Calculations on the etch step (*Ge)(*GeH)GeF2 + F(g) → (*GeH)GeF3 + *Ge• (F• breaking the Ge-Ge back bond; once the site has reacted with 1 HF) on Ge(110), with one H on each top Ge atom (1.36 nm² cell) with r2SCAN+rVV10 yield a product-state length of the new Ge-F bond of 1.73 Å.